La2Ni3PtSn4 (No. 115) by r²SCAN => shortest Ni–Sn distance 2.51 Å, shortest Pt–Sn distance 2.64 Å, shortest La–Ni distance 3.37 Å